Calculated properties

Calculations on the (110) surface of Zn<sub>2</sub>Ag<sub>8</sub>Sc (No. 12) (t<sub>film</sub> = 11.9 Å) with r2SCAN+SOC yield a D(E) averaged from about 0.2 eV below to about 0.2 eV above E<sub>F</sub> of 0.406 states/eV per atom.

Calculations on the (0001) surface of Rh<sub>2</sub>Ir<sub>7</sub> (No. 162) (t<sub>film</sub> = 13.2 Å) with DFT (r2SCAN) yield a D(E) averaged from about 0.2 eV below to about 0.2 eV above E<sub>F</sub> of 1.145 states/eV per atom.

Calculations on a (0001) film of Zr2CuZn6 (about 11 Å thick (on the ordered crystal's own axes), with Hg for the outermost Zn) with hybrid DFT (HSE06) yield a D(E) averaged from about 0.2 eV below to about 0.2 eV above E<sub>F</sub> of 0.544 states/eV per atom.

Calculations on the (001) surface of rock salt YS (No. 225) (t<sub>film</sub> = 8.2 Å) with DFT (LDA) yield a D(E) averaged from about 0.2 eV below to about 0.2 eV above E<sub>F</sub> of 0.347 states/eV per atom.